Calculated properties

We ran DFT (LDA) on rhombohedral MnZnTe₂ [R3m] (remark: not the ground state) and found that its cell parameter a is 4.274 Å, its lattice parameter c is 21.06 Å, its crystal density is 5.613 g/cm^3 and its mean nearest-neighbor separation is 2.615 Å.
When monoclinic SnSi₂O₆ [C2] (-1% [100] uniaxial strain) is calculated with DFT (LDA), the cell parameter a is 8.945 Å, the b lattice parameter is 4.780 Å, the lattice parameter c is 5.631 Å, the crystal density is 3.737 g/cm^3, the mean nearest-neighbor separation is 1.654 Å and the shortest Si nearest-neighbour distance is 1.615 Å.
When orthorhombic ordered Ba₀.₅Sr₀.₅TiO₃ [Pmm2] (under 3 GPa) is calculated with DFT-PBEsol, the cell parameter a is 3.911 Å, the b lattice parameter is 7.818 Å, the lattice parameter c is 3.925 Å, the crystal density is 5.764 g/cm^3, the mean nearest-neighbor separation is 2.083 Å and the shortest Ba nearest-neighbour distance is 2.749 Å.
When rhombohedral GaAlO₃ [R3c] (-0.8% (0001) biaxial strain) is calculated with DFT-PBE, the cell parameter a is 4.897 Å, the lattice parameter c is 13.40 Å, the crystal density is 5.179 g/cm^3, the mean nearest-neighbor separation is 1.892 Å, the shortest Ga nearest-neighbour distance is 1.928 Å and the distance from gallium to the furthest atom in its first coordination sphere is 2.111 Å.
When tetragonal Co₂NF [P4̄m2] (under 5 GPa) is calculated with DFT-PBEsol, the cell parameter a is 2.691 Å, the lattice parameter c is 5.372 Å, the crystal density is 6.438 g/cm^3, the mean nearest-neighbor separation is 1.829 Å and the average of the 2 shortest interatomic distances from the Co site is 1.750 Å.
When Tm4Fe3Al16 [P4/mmm] is calculated with DFT-PBE, the cell parameter a is 6.000 Å and the lattice parameter c is 11.14 Å.
We ran DFT-r2SCAN on trigonal RuMo₂Si₆ [P3̄m1] (under 1.5 GPa) and found that its cell parameter a is 3.647 Å, its lattice parameter c is 11.86 Å, its crystal density is 5.611 g/cm^3, its mean nearest-neighbor separation is 2.452 Å, its shortest Ru nearest-neighbour distance is 2.424 Å and its distance from ruthenium to the furthest atom in its first coordination sphere is 2.435 Å.
We ran DFT-PBE on Mg2TiSiO6 [R3] (+3% uniaxial strain along [0001]) and found that its cell parameter a is 4.941 Å, its lattice parameter c is 14.13 Å, its crystal density is 3.677 g/cm^3, its mean nearest-neighbor separation is 1.879 Å, its shortest Ti nearest-neighbour distance is 1.901 Å and its distance from titanium to the furthest atom in its first coordination sphere is 2.061 Å.
When AgFeOS [R3m] is calculated with DFT-PBE, the cell parameter a is 3.056 Å, the lattice parameter c is 20.02 Å, the crystal density is 6.515 g/cm^3 and the mean nearest-neighbor separation is 2.246 Å.
We ran DFT-PBE on tetragonal Hf₃VCN₃ [I4mm] (+0.5% (001) biaxial strain) (remark: doubtful) and found that its cell parameter a is 4.510 Å, its lattice parameter c is 8.969 Å, its crystal density is 11.66 g/cm^3, its mean nearest-neighbor separation is 2.187 Å, its shortest V nearest-neighbour distance is 2.074 Å and its distance from vanadium to the furthest atom in its first coordination sphere is 2.420 Å.
We ran DFT-PBEsol on monoclinic Ta₂WC₃ [C2/m] (+2.4% [010] uniaxial strain) and found that its cell parameter a is 13.54 Å, its b lattice parameter is 3.195 Å, its lattice parameter c is 6.158 Å, its crystal density is 14.89 g/cm^3, its mean nearest-neighbor separation is 2.191 Å and its shortest Ta nearest-neighbour distance is 2.190 Å.
We ran PBE+U on orthorhombic SrFeBO₄ [Ccc2] and found that its cell parameter a is 8.856 Å, its b lattice parameter is 16.18 Å and its lattice parameter c is 6.089 Å.
When rhombohedral BaSr₂V₂O₈ [R3̄m] is calculated with PBE+U, the cell parameter a is 5.756 Å and the lattice parameter c is 20.61 Å.
When BaSrHf2O6 [P4/mmm] is calculated with DFT-PBEsol, the cell parameter a is 4.121 Å, the lattice parameter c is 8.241 Å, the crystal density is 8.044 g/cm^3 and the mean nearest-neighbor separation is 2.223 Å.
We ran DFT-PBEsol on tetragonal ordered Hf₀.₅Zr₀.₅Se₂ [I4̄m2] (+1.5% [001] uniaxial strain) and found that its cell parameter a is 5.266 Å, its lattice parameter c is 11.09 Å, its crystal density is 6.325 g/cm^3, its mean nearest-neighbor separation is 2.633 Å, its shortest Zr nearest-neighbour distance is 2.637 Å and its distance from zirconium to the furthest atom in its first coordination sphere is 2.663 Å.
When triclinic ordered MgSn₀.₂₅Ge₀.₂₅Si₀.₅O₃ [P1] (-1% (100) biaxial strain) is calculated with DFT-PBEsol, the cell parameter a is 5.477 Å, the b lattice parameter is 6.787 Å, the lattice parameter c is 6.881 Å, the crystal density is 3.777 g/cm^3, the mean nearest-neighbor separation is 1.771 Å and the shortest Si nearest-neighbour distance is 1.626 Å.